Calculated properties

Ba2Ir9Al9 (P4/nmm) by r2SCAN+rVV10 (remark: the magnetic order is undecided) -> net magnetic moment μ 0.00 μB/atom
KIn3Cr2VCl12 (P1) by r2SCAN meta-GGA -> net magnetic moment μ 0.16 μB/atom
NaInTe2 (R-3m) by r2SCAN+rVV10 -> net magnetic moment μ 0.00 μB/atom
Cs2In6Ge3Te14 (P-3m1) by r2SCAN+rVV10 -> net magnetic moment μ 0.00 μB/atom
Ca3SnTe4 (Pm-3m) by r2SCAN meta-GGA -> net magnetic moment μ 0.00 μB/atom
BaLa6Hf14N21 (P-3) by r2SCAN meta-GGA -> net magnetic moment μ 0.00 μB/atom
Pb2Hf4O11 (P-1) by r2SCAN meta-GGA -> net magnetic moment μ 0.00 μB/atom
CaPdO3 (P21/m) by r2SCAN meta-GGA -> net magnetic moment μ 0.00 μB/atom
Gd3LuTi4O14 (C2) by r2SCAN meta-GGA (remark: the magnetic order is undecided) -> net magnetic moment μ 0.32 μB/atom
K2Nb4WO9 (P4mm) by r2SCAN meta-GGA -> net magnetic moment μ 0.00 μB/atom
ScOI (C2/m) by HSE06 hybrid DFT -> net magnetic moment μ 0.00 μB/atom
Ba3Sn2(BO3)3Br (C2221) by r2SCAN+rVV10 -> net magnetic moment μ 0.00 μB/atom